Calculated properties

According to DFT (PBEsol), CsRbPdCl4 [Pmmm] has a volume of 34 Å³ per atom.
At the DD-RSH-CAM level, YZnPS [#166] shows a calculated band gap of 2.0 eV.
At the HSE06 hybrid DFT level, Ca6InGaO2 [Fm-3m] (at 4 GPa) shows a volume of 21 Å³ per atom.
At the EAM (force field) level, AgCu5 [P4/mmm] (-0.75% uniaxial strain along [110]) shows an energy relative to the unstrained cell of 0.183 meV/atom and a uniaxial stress, positive in tension of -0.605 GPa.
According to r2SCAN meta-GGA, Ir$_{7}$Rh [#225] has a resistivity at 300 K of 6 μΩ cm.
According to rVV10, Sr$_{2}$SBr$_{2}$ [#166] has a mean electron mass of 0.72 electron masses.
According to r²SCAN+D3(BJ)-ATM+SOC, ordered Ta$_{0.5}$Nb$_{0.5}$Pd [#123] has a volume of 16 Å³ per atom.
According to DFT (PBEsol), ordered AlSb$_{0.5}$As$_{0.5}$ [#123] ([110] axis strained uniaxially by -1.2%) (remark: without LO-TO splitting) has a top optical phonon of 277 cm⁻¹.